Computed values

When an O atom (bonded to 3 In and 1 Ga; 2.74 Å from the defect) at an O vacancy holding one H (charge -1; as H on metal; the missing O was bonded to 2 In and 2 Zn; nearest metals Zn at 1.9 Å, In at 2.0 Å, In at 2.5 Å, Zn at 2.8 Å and In at 3.5 Å) in a-InGaZnO4 obtained at a quenching rate of 270 K ps⁻¹ is calculated with LAK on r2SCAN geometries (remark: such values missed their lab check; a learned potential made the glass; metals trap two of the electrons, and in HSE06 such forms are almost never as stable as charge +1; includes a lasting rearrangement of the glass), the nuclear quadrupole coupling constant C_Q of ¹⁷O is -3.30 MHz.